Compound & Case & Method & Remark & Result \\
\hline
the C11b MoSi2(110) / 1 atomic plane of rock-salt TiN(001) / C11b MoSi2(110) junction & listed from the bottom up, matched at 6:12:6 surface cells, strained by up to 2.5%, each crystal's close-packed rows turned from the last one's by 3° then 3° & DFT-r2SCAN & this method missed its lab check; an idealized interface; a layer is distorted or partly rebuilt & adhesion work of the lower MoSi$_{2}$–TiN interface 1.86 J m-2 \\
bcc W(110) / 4 atomic planes of W2N (fcc metal with ordered N in half of its octahedral holes)(001) / bcc W(110) junction & listed from the bottom up, matched at 8:3:8 surface cells, strained by up to 3%, each crystal's close-packed rows turned from the last one's by 8° then 8° & RPBE & the same calculation in r2SCAN missed its lab check; an idealized interface; a layer is distorted or partly rebuilt; a lower structure may exist & W$_{a}$(W$_{2}$N on bottom W) 4.42 J m-2 \\
N-terminated rock-salt TaN(111) / Si-terminated fluorite CoSi2(111) junction & listed from the bottom up, matched at 13:9 surface cells, strained by up to 0.3%, each crystal's close-packed rows turned from the last one's by 14° & RPBE & the same calculation in r2SCAN missed its lab check; an idealized interface; a layer is distorted or partly rebuilt; counted to the lower form of the bare face & W$_{ad}$ (CoSi$_{2}$ on TaN) 0.71 J m-2 \\
the C40 VSi2(0001) / 4 atomic planes of hcp Ru(0001) / C40 VSi2(0001) junction & listed from the bottom up, matched at 1:3:1 surface cells, strained by up to 2.2%, close-packed rows parallel & RPBE & the same calculation in r2SCAN missed its lab check; an idealized interface & work of adhesion (between the lower VSi2 and the Ru) 4.18 J/m²; adhesion work at the Ru/top VSi$_{2}$ interface 4.18 J m-2 \\
Ir/Ru/Ir trilayer of fcc Ir(111) and hcp Ru(0001), the Ru being 7 atomic planes thick & listed from the bottom up, strained by up to 0.4%, close-packed rows parallel, the two leads twinned & RPBE & the same calculation in r2SCAN missed its lab check; an idealized interface & Ru/upper Ir interface work of adhesion 4.63 J m-2 \\